DFT results

With r2SCAN, we obtain for the (100) surface of CoNiSn3 (space group Pnnm) (remark: on (100), S next to Sn, H to Ni) an energy barrier for H₂S dissociation from the molecularly adsorbed state (r²SCAN) of 0.41 eV, a H₂S dissociation barrier starting from the gas-phase molecule at the r2SCAN level of 0.26 eV, a r²SCAN co-adsorption energy of adjacent H₂S fragments of -0.57 eV and a H₂S dissociation TS energy (r2SCAN) of 0.26 eV.

With r2SCAN, we obtain for a (001)-oriented Pd₃₀Rh₆Te₂₃ surface (space group P1) (remark: on the Pd3RhTe4 side of (001), next to Rh) an energy barrier for H₂S dissociation from the molecularly adsorbed state (r²SCAN) of 0.50 eV, a r²SCAN co-adsorption energy of adjacent H₂S fragments of -0.76 eV and a H₂S dissociation TS energy (r2SCAN) of -0.4 eV.

With r2SCAN, we obtain for the (0001) surface of Co2Ni (space group P-3m1) (remark: on (0001), nearest to Ni) an energy barrier for H₂S dissociation from the molecularly adsorbed state (r²SCAN) of 0.07 eV and a H₂S dissociation TS energy (r2SCAN) of -0.42 eV.

Calculations on the (001) surface of RhPd2As6 (space group Pbca) with r2SCAN (remark: on (001), S next to Pd, H to As) yield an energy barrier for H₂S dissociation from the molecularly adsorbed state (r²SCAN) of 0.34 eV, a H₂S dissociation TS energy (r2SCAN) of -0.1 eV and a r²SCAN co-adsorption energy of adjacent H₂S fragments of -0.29 eV.

Calculations on a (100)-oriented pyrite-type PdAs₂ surface with r2SCAN (remark: on (100), S next to Pd, H to As) yield an energy barrier for H₂S dissociation from the molecularly adsorbed state (r²SCAN) of 0.32 eV, a H₂S dissociation TS energy (r2SCAN) of -0.08 eV and a r²SCAN co-adsorption energy of adjacent H₂S fragments of -0.22 eV.